With hybrid DFT (HSE06), we obtain for a Zn–Sb defect pair (Zn$_{Si}$–Sb$_{Si}$) in silicon (Si) (ground-state structure at each charge state q) a transition level above the valence band top at a hydrostatic volume change of -1.5% (0/-1) of 0.306 eV, a transition level above the valence band top at a hydrostatic volume change of +1.5% (0/-1) of 0.319 eV, a transition level above the valence band top at -2% biaxial strain in the (001) plane in the most favourable orientation (0/-1) of 0.287 eV, a transition level above the valence band top at +2% biaxial strain in the (001) plane in the most favourable orientation (0/-1) of 0.217 eV, a transition level above the valence band top at -1% strain under uniaxial stress along [110] in the most favourable orientation (0/-1) of 0.283 eV and a transition level above the valence band top at +1% strain under uniaxial stress along [110] in the most favourable orientation (0/-1) of 0.303 eV.
Calculations on Ca on Y's site next to N on O's site in cubic Y2O3 (Ia-3) (in its lowest form at each charge) with hybrid DFT (HSE06) (remark: the supercell may bias an open shell's anisotropy; its two charges lie on unlike sites or axes; not checked against measurements) yield a transition level above the valence band top at a hydrostatic volume change of -1.5% (+1/-1) of 2.172 eV, a transition level above the valence band top at a hydrostatic volume change of +1.5% (+1/-1) of 2.144 eV, a transition level above the valence band top at -2% biaxial strain in the (001) plane in the most favourable orientation (+1/-1) of 2.252 eV, a transition level above the valence band top at +2% biaxial strain in the (001) plane in the most favourable orientation (+1/-1) of 2.140 eV, a transition level above the valence band top at -1% strain under uniaxial stress along [110] in the most favourable orientation (+1/-1) of 2.193 eV and a transition level above the valence band top at +1% strain under uniaxial stress along [110] in the most favourable orientation (+1/-1) of 2.153 eV.
With hybrid DFT (HSE06), we obtain for a Ge–Be defect pair (Ge$_{C}$–Be$_{C}$) in carbon (C) (Fd-3m, no. 227) (ground-state structure at each charge state q) (remark: the pair may not be bound) a transition level above the valence band top at a hydrostatic volume change of -1.5% (-1/-2) of 4.400 eV, a transition level above the valence band top at a hydrostatic volume change of +1.5% (-1/-2) of 4.296 eV, a transition level above the valence band top at -2% biaxial strain in the (001) plane in the most favourable orientation (-1/-2) of 4.347 eV, a transition level above the valence band top at +2% biaxial strain in the (001) plane in the most favourable orientation (-1/-2) of 3.992 eV, a transition level above the valence band top at -1% strain under uniaxial stress along [110] in the most favourable orientation (-1/-2) of 4.390 eV and a transition level above the valence band top at +1% strain under uniaxial stress along [110] in the most favourable orientation (-1/-2) of 4.312 eV.
Calculations on vanadium (V, which isn't a vacancy) on Mg's site in MgO (Fm-3m) (in its lowest form at each charge) with hybrid DFT (HSE06) (remark: the supercell may bias an open shell's anisotropy; not checked against measurements) yield a transition level above the valence band top at a hydrostatic volume change of -1.5% (+1/0) of 3.739 eV, a transition level above the valence band top at a hydrostatic volume change of +1.5% (+1/0) of 3.694 eV, a transition level above the valence band top at -2% biaxial strain in the (001) plane in the most favourable orientation (+1/0) of 3.737 eV, a transition level above the valence band top at +2% biaxial strain in the (001) plane in the most favourable orientation (+1/0) of 3.666 eV, a transition level above the valence band top at -1% strain under uniaxial stress along [110] in the most favourable orientation (+1/0) of 3.695 eV and a transition level above the valence band top at +1% strain under uniaxial stress along [110] in the most favourable orientation (+1/0) of 3.661 eV.
Calculations on a N–Sn defect pair (N$_{i}$–Sn$_{Ga}$) in gallium(III) nitride (GaN) (ground-state structure at each charge state q) with hybrid DFT (HSE06) (remark: the pair may not be bound; not checked against measurements) yield a transition level above the valence band top at a hydrostatic volume change of -1.5% (+1/0) of 1.793 eV, a transition level above the valence band top at a hydrostatic volume change of +1.5% (+1/0) of 1.893 eV, a transition level above the valence band top at -2% biaxial strain in the (001) plane (+1/0) of 1.769 eV, a transition level above the valence band top at +2% biaxial strain in the (001) plane (+1/0) of 1.808 eV, a transition level above the valence band top at -1% strain under uniaxial stress along [100] in the most favourable orientation (+1/0) of 1.859 eV and a transition level above the valence band top at +1% strain under uniaxial stress along [100] in the most favourable orientation (+1/0) of 1.879 eV.
With hybrid DFT (HSE06), we obtain for Mg on Zr's site next to Ti on Zr's site in monoclinic ZrO2 (P21/c) (in its lowest form at each charge) (remark: the pair may not be bound; the supercell may bias an open shell's anisotropy; its two charges lie on unlike sites or axes; not checked against measurements) a transition level above the valence band top at a hydrostatic volume change of -1.5% (-2/-3) of 4.378 eV, a transition level above the valence band top at a hydrostatic volume change of +1.5% (-2/-3) of 4.251 eV, a transition level above the valence band top at -2% biaxial strain in the (001) plane (-2/-3) of 4.592 eV, a transition level above the valence band top at +2% biaxial strain in the (001) plane (-2/-3) of 4.088 eV, a transition level above the valence band top at -1% strain under uniaxial stress along [100] (-2/-3) of 4.363 eV and a transition level above the valence band top at +1% strain under uniaxial stress along [100] (-2/-3) of 4.243 eV.
Calculations on a S–Ca defect pair (S$_{N}$–Ca$_{Al}$) in aluminum nitride (AlN) (ground-state structure at each charge state q) with hybrid DFT (HSE06) (remark: the pair may not be bound; not checked against measurements) yield a transition level above the valence band top at a hydrostatic volume change of -1.5% (+2/+1) of 0.189 eV, a transition level above the valence band top at a hydrostatic volume change of +1.5% (+2/+1) of 0.211 eV, a transition level above the valence band top at -2% biaxial strain in the (001) plane (+2/+1) of 0.400 eV, a transition level above the valence band top at +2% biaxial strain in the (001) plane (+2/+1) of 0.021 eV, a transition level above the valence band top at -1% strain under uniaxial stress along [100] in the most favourable orientation (+2/+1) of 0.236 eV and a transition level above the valence band top at +1% strain under uniaxial stress along [100] in the most favourable orientation (+2/+1) of 0.162 eV.
With hybrid DFT (HSE06), we obtain for a Cu–C defect pair (Cu$_{i}$–C$_{O}$) in low quartz (silicon dioxide) (ground-state structure at each charge state q) (remark: the supercell may bias an open shell's anisotropy; not checked against measurements) a transition level above the valence band top at a hydrostatic volume change of -1.5% (0/-1) of 5.263 eV, a transition level above the valence band top at a hydrostatic volume change of +1.5% (0/-1) of 5.267 eV, a transition level above the valence band top at -2% biaxial strain in the (001) plane (0/-1) of 5.216 eV, a transition level above the valence band top at -1% strain under uniaxial stress along [100] in the most favourable orientation (0/-1) of 5.257 eV and a transition level above the valence band top at +1% strain under uniaxial stress along [100] in the most favourable orientation (0/-1) of 5.276 eV.
With hybrid DFT (HSE06), we obtain for a B–Al defect pair (B$_{Si}$–Al$_{Si}$) in beta-silicon nitride (ground-state structure at each charge state q) (remark: the pair may not be bound; the supercell may bias an open shell's anisotropy; not checked against measurements) a transition level above the valence band top at a hydrostatic volume change of -1.5% (-1/-2) of 1.747 eV, a transition level above the valence band top at a hydrostatic volume change of +1.5% (-1/-2) of 1.737 eV, a transition level above the valence band top at -2% biaxial strain in the (001) plane (-1/-2) of 1.654 eV, a transition level above the valence band top at +2% biaxial strain in the (001) plane (-1/-2) of 1.846 eV, a transition level above the valence band top at -1% strain under uniaxial stress along [100] in the most favourable orientation (-1/-2) of 1.733 eV and a transition level above the valence band top at +1% strain under uniaxial stress along [100] in the most favourable orientation (-1/-2) of 1.752 eV.
Calculations on Lu on Hf's site next to Ta on Hf's site in monoclinic HfO2 (P21/c) (in its lowest form at each charge) with hybrid DFT (HSE06) (remark: the supercell may bias an open shell's anisotropy; its two charges lie on unlike sites or axes; not checked against measurements) yield a transition level above the valence band top at a hydrostatic volume change of -1.5% (0/-1) of 4.839 eV, a transition level above the valence band top at a hydrostatic volume change of +1.5% (0/-1) of 4.754 eV, a transition level above the valence band top at -2% biaxial strain in the (001) plane (0/-1) of 4.943 eV, a transition level above the valence band top at +2% biaxial strain in the (001) plane (0/-1) of 4.675 eV, a transition level above the valence band top at -1% strain under uniaxial stress along [100] (0/-1) of 4.841 eV and a transition level above the valence band top at +1% strain under uniaxial stress along [100] (0/-1) of 4.733 eV.
With hybrid DFT (HSE06), we obtain for a vacancy–Al defect pair (V$_{Ge}$–Al$_{Ge}$) in germanium (Ge) (ground-state structure at each charge state q) a transition level above the valence band top at a hydrostatic volume change of -1.5% (-2/-3) of 0.381 eV, a transition level above the valence band top at a hydrostatic volume change of +1.5% (-2/-3) of 0.360 eV, a transition level above the valence band top at -2% biaxial strain in the (001) plane in the most favourable orientation (-2/-3) of 0.360 eV, a transition level above the valence band top at +2% biaxial strain in the (001) plane in the most favourable orientation (-2/-3) of 0.218 eV, a transition level above the valence band top at -1% strain under uniaxial stress along [110] in the most favourable orientation (-2/-3) of 0.303 eV and a transition level above the valence band top at +1% strain under uniaxial stress along [110] in the most favourable orientation (-2/-3) of 0.341 eV.
Calculations on O on P's site next to Si on In's site in zinc-blende InP (F-43m) (in its lowest form at each charge) with hybrid DFT (HSE06) yield a transition level above the valence band top at a hydrostatic volume change of -1.5% (+2/0) of 0.690 eV, a transition level above the valence band top at a hydrostatic volume change of +1.5% (+2/0) of 0.834 eV, a transition level above the valence band top at -2% biaxial strain in the (001) plane in the most favourable orientation (+2/0) of 0.517 eV, a transition level above the valence band top at +2% biaxial strain in the (001) plane in the most favourable orientation (+2/0) of 0.693 eV, a transition level above the valence band top at -1% strain under uniaxial stress along [110] in the most favourable orientation (+2/0) of 0.677 eV and a transition level above the valence band top at +1% strain under uniaxial stress along [110] in the most favourable orientation (+2/0) of 0.737 eV.
Calculations on a Ga–Ca defect pair (Ga$_{i}$–Ca$_{Ga}$) in β-gallium(III) oxide (ground-state structure at each charge state q) with hybrid DFT (HSE06) (remark: not checked against measurements) yield a transition level above the valence band top at a hydrostatic volume change of -1.5% (+2/0) of 4.085 eV, a transition level above the valence band top at a hydrostatic volume change of +1.5% (+2/0) of 3.863 eV, a transition level above the valence band top at -2% biaxial strain in the (001) plane (+2/0) of 4.366 eV, a transition level above the valence band top at +2% biaxial strain in the (001) plane (+2/0) of 3.554 eV, a transition level above the valence band top at -1% strain under uniaxial stress along [100] (+2/0) of 4.021 eV and a transition level above the valence band top at +1% strain under uniaxial stress along [100] (+2/0) of 3.922 eV.
Calculations on a F–Mg defect pair (F$_{i}$–Mg$_{Si}$) in 4H-silicon carbide (ground-state structure at each charge state q) with hybrid DFT (HSE06) (remark: not checked against measurements) yield a transition level above the valence band top at a hydrostatic volume change of -1.5% (0/-1) of 1.172 eV, a transition level above the valence band top at a hydrostatic volume change of +1.5% (0/-1) of 1.142 eV, a transition level above the valence band top at +2% biaxial strain in the (001) plane (0/-1) of 1.074 eV, a transition level above the valence band top at -1% strain under uniaxial stress along [100] in the most favourable orientation (0/-1) of 1.102 eV and a transition level above the valence band top at +1% strain under uniaxial stress along [100] in the most favourable orientation (0/-1) of 1.140 eV.
With hybrid DFT (HSE06), we obtain for Re on Ga's site in CuAu-I ordered InGaAs2 (P-4m2) (an ordered alloy, in its lowest form at each charge) (remark: not checked against measurements) a transition level above the valence band top at a hydrostatic volume change of -1.5% (+1/0) of 0.414 eV, a transition level above the valence band top at a hydrostatic volume change of +1.5% (+1/0) of 0.443 eV, a transition level above the valence band top at -2% biaxial strain in the (001) plane (+1/0) of 0.345 eV, a transition level above the valence band top at +2% biaxial strain in the (001) plane (+1/0) of 0.475 eV, a transition level above the valence band top at -1% strain under uniaxial stress along [100] of the tetragonal cell (+1/0) of 0.370 eV and a transition level above the valence band top at +1% strain under uniaxial stress along [100] of the tetragonal cell (+1/0) of 0.414 eV.
Calculations on a vacancy–In defect pair (V$_{Zn}$–In$_{Zn}$) in zinc(II) oxide (ZnO) (ground-state structure at each charge state q) with hybrid DFT (HSE06) (remark: not checked against measurements) yield a transition level above the valence band top at a hydrostatic volume change of -1.5% (+1/0) of 0.436 eV, a transition level above the valence band top at a hydrostatic volume change of +1.5% (+1/0) of 0.528 eV, a transition level above the valence band top at -2% biaxial strain in the (001) plane (+1/0) of 0.422 eV, a transition level above the valence band top at +2% biaxial strain in the (001) plane (+1/0) of 0.547 eV, a transition level above the valence band top at -1% strain under uniaxial stress along [100] in the most favourable orientation (+1/0) of 0.455 eV and a transition level above the valence band top at +1% strain under uniaxial stress along [100] in the most favourable orientation (+1/0) of 0.475 eV.
Calculations on La on Zr's site next to W on Hf's site in HfZrO4 (Pc) (an ordered alloy, in its lowest form at each charge) with hybrid DFT (HSE06) (remark: the supercell may bias an open shell's anisotropy; not checked against measurements) yield a transition level above the valence band top at a hydrostatic volume change of -1.5% (0/-1) of 3.808 eV, a transition level above the valence band top at a hydrostatic volume change of +1.5% (0/-1) of 3.732 eV, a transition level above the valence band top at -2% biaxial strain in the (001) plane (0/-1) of 3.815 eV, a transition level above the valence band top at +2% biaxial strain in the (001) plane (0/-1) of 3.760 eV, a transition level above the valence band top at -1% strain under uniaxial stress along [100] (0/-1) of 3.750 eV and a transition level above the valence band top at +1% strain under uniaxial stress along [100] (0/-1) of 3.777 eV.
With hybrid DFT (HSE06), we obtain for a vacancy–Si defect pair (V$_{B}$–Si$_{As}$) in cubic boron arsenide (ground-state structure at each charge state q) (remark: not checked against measurements) a transition level above the valence band top at a hydrostatic volume change of -1.5% (-1/-2) of 1.009 eV, a transition level above the valence band top at a hydrostatic volume change of +1.5% (-1/-2) of 1.038 eV, a transition level above the valence band top at -2% biaxial strain in the (001) plane in the most favourable orientation (-1/-2) of 1.037 eV, a transition level above the valence band top at +2% biaxial strain in the (001) plane in the most favourable orientation (-1/-2) of 0.916 eV, a transition level above the valence band top at -1% strain under uniaxial stress along [110] in the most favourable orientation (-1/-2) of 0.932 eV and a transition level above the valence band top at +1% strain under uniaxial stress along [110] in the most favourable orientation (-1/-2) of 0.998 eV.
With hybrid DFT (HSE06), we obtain for a P–N defect pair (P$_{Si}$–N$_{O}$) in zirconium orthosilicate (ZrSiO$_4$) (I4$_1$/amd, no. 141) (ground-state structure at each charge state q) (remark: the supercell may bias an open shell's anisotropy; not checked against measurements) a transition level above the valence band top at a hydrostatic volume change of -1.5% (+1/0) of 1.666 eV, a transition level above the valence band top at a hydrostatic volume change of +1.5% (+1/0) of 1.707 eV, a transition level above the valence band top at -2% biaxial strain in the (001) plane (+1/0) of 1.649 eV, a transition level above the valence band top at +2% biaxial strain in the (001) plane (+1/0) of 1.697 eV, a transition level above the valence band top at -1% strain under uniaxial stress along [100] in the most favourable orientation (+1/0) of 1.689 eV and a transition level above the valence band top at +1% strain under uniaxial stress along [100] in the most favourable orientation (+1/0) of 1.701 eV.
Calculations on a Ca–C defect pair (Ca$_{Al}$–C$_{Al}$) in α-aluminum oxide (ground-state structure at each charge state q) with hybrid DFT (HSE06) (remark: the supercell may bias an open shell's anisotropy; not checked against measurements) yield a transition level above the valence band top at a hydrostatic volume change of -1.5% (0/-1) of 5.292 eV, a transition level above the valence band top at a hydrostatic volume change of +1.5% (0/-1) of 5.230 eV, a transition level above the valence band top at +2% biaxial strain in the (001) plane (0/-1) of 4.784 eV, a transition level above the valence band top at -1% strain under uniaxial stress along [100] in the most favourable orientation (0/-1) of 5.301 eV and a transition level above the valence band top at +1% strain under uniaxial stress along [100] in the most favourable orientation (0/-1) of 5.129 eV.
Calculations on Fe on Al's site in rhombohedral LaAlO3 (R-3c) (in its lowest form at each charge) with hybrid DFT (HSE06) (remark: rough, as the host's stress is far from linear; the spin is unsure; the supercell may bias an open shell's anisotropy; a doubtful electronic state; not checked against measurements) yield a transition level above the valence band top at a hydrostatic volume change of -1.5% (+1/0) of 1.150 eV, a transition level above the valence band top at a hydrostatic volume change of +1.5% (+1/0) of 0.898 eV, a transition level above the valence band top at +2% biaxial strain in the (001) plane (+1/0) of 0.680 eV, a transition level above the valence band top at -1% strain under uniaxial stress along [100] in the most favourable orientation (+1/0) of 0.981 eV and a transition level above the valence band top at +1% strain under uniaxial stress along [100] in the most favourable orientation (+1/0) of 0.952 eV.
With hybrid DFT (HSE06), we obtain for a Si–N defect pair (Si$_{Ga}$–N$_{P}$) in gallium(III) phosphide (GaP) (ground-state structure at each charge state q) (remark: not checked against measurements) a transition level above the valence band top at a hydrostatic volume change of -1.5% (0/-1) of 1.863 eV, a transition level above the valence band top at a hydrostatic volume change of +1.5% (0/-1) of 1.787 eV, a transition level above the valence band top at -2% biaxial strain in the (001) plane in the most favourable orientation (0/-1) of 1.691 eV, a transition level above the valence band top at +2% biaxial strain in the (001) plane in the most favourable orientation (0/-1) of 1.593 eV and a transition level above the valence band top at -1% strain under uniaxial stress along [110] in the most favourable orientation (0/-1) of 1.719 eV.
Calculations on Ir at the Sn position in rutile stannic oxide (P4$_2$/mnm, no. 136) (ground-state structure at each charge state q) with hybrid DFT (HSE06) (remark: the supercell may bias an open shell's anisotropy; not checked against measurements) yield a transition level above the valence band top at a hydrostatic volume change of -1.5% (+1/0) of 1.758 eV, a transition level above the valence band top at a hydrostatic volume change of +1.5% (+1/0) of 1.716 eV, a transition level above the valence band top at -2% biaxial strain in the (001) plane (+1/0) of 1.794 eV, a transition level above the valence band top at +2% biaxial strain in the (001) plane (+1/0) of 1.713 eV, a transition level above the valence band top at -1% strain under uniaxial stress along [100] (+1/0) of 1.742 eV and a transition level above the valence band top at +1% strain under uniaxial stress along [100] (+1/0) of 1.733 eV.
Calculations on B on Si's site next to Y on Hf's site in HfSiO4 (I41/amd) (in its lowest form at each charge) with hybrid DFT (HSE06) (remark: the supercell may bias an open shell's anisotropy; not checked against measurements) yield a transition level above the valence band top at a hydrostatic volume change of -1.5% (0/-1) of 1.492 eV, a transition level above the valence band top at -2% biaxial strain in the (001) plane (0/-1) of 1.508 eV and a transition level above the valence band top at -1% strain under uniaxial stress along [100] in the most favourable orientation (0/-1) of 1.563 eV.